First-principles data

Within harmonic transition-state theory on RPBE//rev-vdW-DF2, NH$_{2}$* → NH* + H* on N-precovered, Si-terminated tetragonal MoSi$_{2}$(112) (9.7 N/nm²) (1.24 nm² cell) (remark: the surface itself rearranges; the layer rearranges into a lower form than its reference; the layer has a lower arrangement that the search missed; the barrier may be too high, as the path starts above the reactants' lowest state; may include a further rebuilding of the surface; the barrier may be too low, as DFT didn't follow the whole path) is found to have a base-10 logarithm of the per-site reverse rate constant in s⁻¹ at 300 °C and unit coverages of -8.3.